Crystal, Symmetry, Method, Result
orthorhombic Zr2MgO5, Cmcm, hybrid DFT (HSE06), theoretical least direct gap 6.17 eV
Ni2Te3O8, C2/c, r²SCAN+U, volume 14.2 Å³/atom